* TaTi2Fe [Ama2]: PBEsol (remark: doubtful: the cells may differ in a second way, such as a distortion that only some of them made, so their differences needn't come from the stated change) mixing enthalpy with respect to Pm-3n Ta3Fe and Pm-3n Ti3Fe -13.59 meV/atom
* TaTi5Fe2 [P-4m2]: r²SCAN (remark: doubtful: the cell and its end members may not have kept one structure) mixing enthalpy with respect to Pm-3n Ta3Fe and Pm-3n Ti3Fe -5.435 meV/atom
* Ta5TiFe2 [P-4m2]: r2SCAN+rVV10 (remark: doubtful: the cells may differ in a second way, such as a distortion that only some of them made, so their differences needn't come from the stated change) mixing enthalpy with respect to Pm-3n Ta3Fe and Pm-3n Ti3Fe -4.641 meV/atom